Calculated properties

1. MnTa2Se4 in C2/m, at T = 300 K: r2SCAN (remark: metallic, and in good metals electrons carry most of the heat; the lattice part leaves out scattering by electrons, so may be too high) lattice thermal conductivity 3.2 W m⁻¹ K⁻¹, isotopically pure κph 3.2 W m⁻¹ K⁻¹, phonon thermal conductivity for a grain size of 100 nm 2.4 W m⁻¹ K⁻¹, phonon thermal diffusivity 1.7 mm²/s, constant-volume volumetric heat capacity ρc_v 1.94 MJ/(m³ K), specific-heat-weighted anharmonic phonon linewidth in percent of frequency 1.6